Calculated properties

Calculations on TiCs2I2Br4 (space group I4/mmm) with DFT (r2SCAN) (remark: doubtful) yield an electron effective mass of 2.13 m_0.
With DFT (r2SCAN), we obtain for Pb$_3$TeO$_4$I$_2$ (space group Amm2) an electron effective mass of 0.42 m_0.
Calculations on Hf2SSe3 (space group P-1) with DFT (r2SCAN) (remark: doubtful) yield an electron effective mass of 0.43 m_0.
With DFT-PBEsol, we obtain for KLiMgS2 (space group I-4m2) an electron effective mass of 0.29 m_0.
With r²SCAN+D3(BJ)-ATM, we obtain for MgGa$_2$Se$_2$STe (space group P1) an electron effective mass of 0.23 m_0.
With TM, we obtain for HgSnCl$_6$ (space group R$\bar{3}$) an electron effective mass of 0.40 m_0.
Calculations on Sn$_2$PtSe$_3$S$_3$ (space group P1) with r²SCAN+rVV10 yield an electron effective mass of 0.46 m_0.
With r²SCAN+D3(BJ)-ATM, we obtain for Ag$_2$LiRhH$_6$ (space group P$\bar{3}$m1) an electron effective mass of 0.48 m_0.
With rMGGAC, we obtain for Mg5ZnS2Te4 (space group Cm) an electron effective mass of 0.29 m_0.
Calculations on K2CaMg2Te4 (space group C2/m) with DFT-PBEsol yield an electron effective mass of 0.21 m_0.
Calculations on Hf$_2$TaNb$_5$S$_{12}$ (space group P1) with TPSS yield an electron effective mass of 0.53 m_0.
Calculations on Mg3AsClI2 (space group Pm) with TM yield an electron effective mass of 0.28 m_0.
With DFT (r2SCAN), we obtain for CsRb$_4$I$_5$ (space group Immm) an electron effective mass of 0.35 m_0.
Calculations on AuGeTaO$_5$ (space group C2/c) with r²SCAN+D3(BJ)-ATM yield an electron effective mass of 0.57 m_0.
Calculations on HfPdGe (space group F$\bar{4}$3m) with v2-sregTM yield an electron effective mass of 0.63 m_0.
With HISS, we obtain for Hg2Zn4TeSSe4 (space group C2, no. 5) an electron effective mass of 0.12 m_0.